DFT results

compound; functional; remark; result
GdInO3(10-10) (P63cm)/ZnSe2(100) (Pa-3); r2SCAN+rVV10; -; "work of separation 0.783 J/m²; shortest distance across 1.92 Å; interface dipole -0.783 eV"
Immm CsO(011) on R-3c Al2O3(0001); r2SCAN+rVV10; -; "work of separation 1.26 J/m²; shortest distance across 1.79 Å; interface dipole -2.32 eV"
Ni3Se2(10-11) (R32)/SiC(110) (F-43m); r2SCAN+rVV10; this method failed a lab check: work of separation; work of separation 1.73 J/m²
WS2(0001) (P63/mmc)/AlGaN2(100) (Pmc21) [wurtzite (11-20)]; r2SCAN+rVV10; -; "work of separation 0.368 J/m²; shortest distance across 3.03 Å; interface dipole -0.229 eV"